First-principles data

Ca2SbSe (space group No. 12) by r2SCAN+rVV10 → optical reflectivity R at 450 nm 18 %, optical reflectivity R at 550 nm 25 %, optical reflectivity R at 633 nm 38 %, optical reflectivity R at 650 nm 40 %